DFT results

alpha-boron in R3̄m, (101̄0) in-plane biaxial strain of -2.4%; PBEsol+D3(BJ); theoretical bandgap energy 1.26 eV [experiment: unstrained B (phase not stated): band gap = 1.55 eV (298 K)]